Calculated properties

[r2SCAN+D3(BJ)] GaZn2Rh4Ti in #123: formation energy = -0.8 eV per atom
[MACE-MPA-0+D3(BJ) (machine-learned potential)] TaOI2 in #12: formation energy = -1.6 eV per atom
[MACE-MPA-0 (machine-learned potential)] Mo4C3 in I4/mmm: formation energy = 0.0 eV per atom
[HSE06] NbAgCo4 in F-43m (remark: doubtful): formation energy = 0.0 eV per atom
[r2SCAN] Al3NiTa2 in #194: formation energy = -0.5 eV per atom
[r2SCAN+SOC] SnCdAg in #107: formation energy = 0.1 eV per atom
[LDA] HfNb3C4 in Pm-3m: formation energy = -0.8 eV per atom
[MS-B86bl] Sr4SSe3 in R-3m (remark: doubtful: it includes the strain energy of another functional's geometry): formation energy = -2.1 eV per atom